Calculated properties

compound; system; theory; remark; result
the reaction CH2CCH* → CHCCH* + H* on Si-terminated hexagonal MoSi2(10-11); -; harmonic transition-state theory on RPBE//rev-vdW-DF2; -; "log10 of the forward rate constant in s⁻¹ (200 °C) 7.1; log10 of the forward rate constant in s⁻¹ (300 °C) 8.1; log10 of the forward rate constant in s⁻¹ (400 °C) 8.8; log10 of the backward rate constant in s⁻¹ (300 °C, per site at unit coverages) 6.4"
surface reaction Al(acac)(ads) → Al(ads) + acac(ads) on Mo(110); acac: acetylacetonate; harmonic transition-state theory on RPBE//rev-vdW-DF2; DFT didn't follow the whole path; "log10 of the forward rate constant in s⁻¹ (200 °C) 7.0; log10 of the forward rate constant in s⁻¹ (300 °C) 8.2; log10 of the forward rate constant in s⁻¹ (400 °C) 9.0; log10 of the backward rate constant in s⁻¹ (300 °C, per site at unit coverages) 7.7"
reaction Ru(dmbd)(CO)3* + O* → Ru(CO)3* + CH3C(CH2)C(CH2)(CH3)O* on Ru(10-11); dmbd: 2,3-dimethylbutadiene; harmonic transition-state theory on r²SCAN+rVV10//rev-vdW-DF2; "the same calculation in rev-vdW-DF2 missed its lab check on barriers; a much lower path may exist"; "log10 of the forward rate constant in s⁻¹ (200 °C, per site at unit coverages) -12.0; log10 of the forward rate constant in s⁻¹ (300 °C, per site at unit coverages) -7.3; log10 of the forward rate constant in s⁻¹ (400 °C, per site at unit coverages) -4.1"
reaction AlH* → Al* + H* on Al-terminated γ-TiAl(110); -; harmonic transition-state theory on optB88-vdW//rev-vdW-DF2; the same calculation in rev-vdW-DF2 missed its lab check on barriers; "log10 of the forward rate constant in s⁻¹ (200 °C) 2.4; log10 of the forward rate constant in s⁻¹ (300 °C) 4.2; log10 of the forward rate constant in s⁻¹ (400 °C) 5.5; log10 of the backward rate constant in s⁻¹ (300 °C, per site at unit coverages) 6.1"
the reaction CoCp(CO)* → Co(Cp)* + CO* on Co(0001); -; harmonic transition-state theory on RPBE//rev-vdW-DF2; "the saddle has no imaginary mode on a rigid slab; the barrier may be far too high, as the path may not begin at the reactant's lowest pose; an earlier saddle may be higher"; "log10 of the forward rate constant in s⁻¹ (200 °C) -0.3; log10 of the forward rate constant in s⁻¹ (300 °C) 2.0; log10 of the forward rate constant in s⁻¹ (400 °C) 3.6; log10 of the backward rate constant in s⁻¹ (300 °C, per site at unit coverages) 0.9"
conversion of adsorbed CH3C(O)NC and adsorbed oxygen into adsorbed CH2C(O)NC and adsorbed OH on Ni(111); -; harmonic transition-state theory on r²SCAN+rVV10//rev-vdW-DF2; the same calculation in rev-vdW-DF2 missed its lab check on barriers; "log10 of the forward rate constant in s⁻¹ (200 °C, per site at unit coverages) 1.6; log10 of the forward rate constant in s⁻¹ (300 °C, per site at unit coverages) 3.4; log10 of the forward rate constant in s⁻¹ (400 °C, per site at unit coverages) 4.7; log10 of the backward rate constant in s⁻¹ (300 °C, per site at unit coverages) 8.9"
the reaction OH* → H* + O* on Ir(111) precovered with 9.7 O per nm²; 1.03 nm² cell; harmonic transition-state theory on rev-vdW-DF2; "this method missed its lab check on clean surfaces' barriers; the layer rearranges into a higher form than its reference, and a lower one may exist; the barrier may be too high, as the path starts above the reactants' lowest state; the search may have missed a lower arrangement of the layer"; "log10 of the forward rate constant in s⁻¹ (200 °C) -4.2; log10 of the forward rate constant in s⁻¹ (300 °C) -1.4; log10 of the forward rate constant in s⁻¹ (400 °C) 0.6; log10 of the backward rate constant in s⁻¹ (300 °C, per site at unit coverages) 6.4"
SiBrCl3* → SiBrCl2* + Cl* on the Si-terminated NbSi2(10-12) surface; -; harmonic transition-state theory on rev-vdW-DF2; this method missed its lab check on barriers; "log10 of the forward rate constant in s⁻¹ (200 °C) 8.1; log10 of the forward rate constant in s⁻¹ (300 °C) 8.9; log10 of the forward rate constant in s⁻¹ (400 °C) 9.4; log10 of the backward rate constant in s⁻¹ (300 °C, per site at unit coverages) -2.8; log10 of the reaction probability per collision from the gas (300 °C) -4.3"
dissociation of adsorbed PF2 into adsorbed PF and F on Rh(111); -; harmonic transition-state theory on rev-vdW-DF2; this method missed its lab check on barriers; "log10 of the forward rate constant in s⁻¹ (200 °C) 4.5; log10 of the forward rate constant in s⁻¹ (300 °C) 6.0; log10 of the forward rate constant in s⁻¹ (400 °C) 7.0; log10 of the backward rate constant in s⁻¹ (300 °C, per site at unit coverages) 8.8"
the reaction Ir(CH2CHCH2)3* → Ir(CH2CHCH2)2(CH2CCH2)* + H* on Si-terminated IrSi(011) (axes b < a < c); -; harmonic transition-state theory on r²SCAN+rVV10//rev-vdW-DF2; the same calculation in rev-vdW-DF2 missed its lab check on barriers; "log10 of the forward rate constant in s⁻¹ (200 °C) 1.1; log10 of the forward rate constant in s⁻¹ (300 °C) 3.3; log10 of the forward rate constant in s⁻¹ (400 °C) 4.8; log10 of the backward rate constant in s⁻¹ (300 °C, per site at unit coverages) -11.5; log10 of the reaction probability per collision from the gas (300 °C) 0.0"
the reaction Al(C2H5)3F* → Al(C2H5)2F* + C2H5* on Al-terminated RuAl(100); -; harmonic transition-state theory on RPBE//rev-vdW-DF2; no saddle, as the path falls straight to the products; "log10 of the forward rate constant in s⁻¹ (200 °C) 5.6; log10 of the forward rate constant in s⁻¹ (300 °C) 6.3; log10 of the forward rate constant in s⁻¹ (400 °C) 6.9; log10 of the backward rate constant in s⁻¹ (300 °C, per site at unit coverages) 4.7"
dissociation of adsorbed CH3NCH2 into adsorbed CH3NCH and H on Cu(111); -; harmonic transition-state theory on r²SCAN+rVV10//rev-vdW-DF2; the same calculation in rev-vdW-DF2 missed its lab check on barriers; "log10 of the forward rate constant in s⁻¹ (200 °C) 3.8; log10 of the forward rate constant in s⁻¹ (300 °C) 5.4; log10 of the forward rate constant in s⁻¹ (400 °C) 6.4; log10 of the backward rate constant in s⁻¹ (300 °C, per site at unit coverages) 6.0; log10 of the reaction probability per collision from the gas (300 °C) -3.0"
formation of Mo(NH)F3* and HF* from Mo(HF)(NH)F3* on the Mo/N-terminated (001) facet of β-phase Mo2N; -; harmonic transition-state theory on optB88-vdW//rev-vdW-DF2; the same calculation in rev-vdW-DF2 missed its lab check on barriers; "log10 of the forward rate constant in s⁻¹ (200 °C) 11.5; log10 of the forward rate constant in s⁻¹ (300 °C) 11.7; log10 of the forward rate constant in s⁻¹ (400 °C) 11.8; log10 of the backward rate constant in s⁻¹ (300 °C, per site at unit coverages) 10.5"
SiI2 transfer from adsorbed cyclo[CH(SiI2)CHCHCHCH] to the Si-terminated C49-TiSi2(021) surface (axes a < c < b) to leave adsorbed Cp; -; harmonic transition-state theory on r²SCAN+rVV10//rev-vdW-DF2; the same calculation in rev-vdW-DF2 missed its lab check on barriers; "log10 of the forward rate constant in s⁻¹ (200 °C) -0.1; log10 of the forward rate constant in s⁻¹ (300 °C) 2.6; log10 of the forward rate constant in s⁻¹ (400 °C) 4.6"
Si–O bond cleavage in SiO* to form Si* and O* on Si-terminated PtSi(011) (axis convention b < a < c); -; harmonic transition-state theory on RPBE//rev-vdW-DF2; -; "log10 of the forward rate constant in s⁻¹ (200 °C) 2.5; log10 of the forward rate constant in s⁻¹ (300 °C) 4.4; log10 of the forward rate constant in s⁻¹ (400 °C) 5.7; log10 of the reaction probability per collision from the gas (300 °C) 0.0"
dissociation of adsorbed Ni(CH3C(O)CHC(CH2)O) into adsorbed Ni and adsorbed CH3C(O)CHC(CH2)O on Ni/Si-terminated NiSi(111); -; harmonic transition-state theory on rev-vdW-DF2; this method missed its lab check on barriers; "log10 of the forward rate constant in s⁻¹ (200 °C) 4.6; log10 of the forward rate constant in s⁻¹ (300 °C) 6.0; log10 of the forward rate constant in s⁻¹ (400 °C) 7.0; log10 of the backward rate constant in s⁻¹ (300 °C, per site at unit coverages) 2.3"